DFT results

| Compound | Symmetry | Theory | Remark | Energy of mixing from Sn2Si4C5Ge and Pb2Si4C5Ge in the Cm structure [meV/atom] |
|---|---|---|---|---|
| SnPbSi4C5Ge | Cm | PBE+D3(BJ) | doubtful: it includes the strain energy of another functional's geometry | 6.662 |